Task: estimate the PBE+D3 result for a neutral gallium-on-antimony antisite (site 2 of 2) in ordered GaP₀.₄As₀.₂Sb₀.₄ (space group Cm, no. 8) (30-atom supercell, elemental reference states) (remark: doubtful: it includes the strain energy of another functional's geometry).
Answer: formation enthalpy 1.09 eV